crystal  case  functional  remark  result
freestanding (001)-oriented tetragonal HfO2 (P42/nmc) thin film with a thickness of 8 cation layers  hkl in the 3.6 × 3.6 × 5.2 Å cell setting, 2 H2O/25 Å² adsorbed on each face  r2SCAN+rVV10  this method missed its lab check; it may have no barrier to the lower form; only metastable  E_surf (mean of both faces, relative to the crystal and free H2O at 0 K) 0.20 J/m²; adsorption energy per H2O relative to the bare film (negative if favorable) -1.255 eV
a free-standing (011) film of 8 cation layers cut from polar orthorhombic (Pca21) ZrO2  polar axis c, with 1 × (NH2⁻ added on the positive face and H⁺ added on the negative face) per 38 Å² cell  HSE06 on r2SCAN+rVV10 geometries  not checked against measurements  E_surf (mean of both faces, relative to the crystal and free NH3 at 0 K) 1.19 J/m²; formation energy relative to monoclinic P21/c bulk and gas-phase NH3 at 0 K 413.9 meV per cation; parent-crystal ΔE vs. bulk monoclinic (P21/c) 62.7 meV per cation
m-Hf0.5Zr0.5O2 (100) slab in vacuum (P21/c, 6 cation layers)  alternating planes of hafnium and zirconium, uptake of 2 H2O per 27 Å² cell on each face  r2SCAN on r2SCAN+rVV10 geometries  the same calculation in r2SCAN+rVV10 missed its lab check  E_surf (mean of both faces, relative to the crystal and free H2O at 0 K) -0.13 J/m²; adsorption energy per H2O relative to the bare film (negative if favorable) -1.685 eV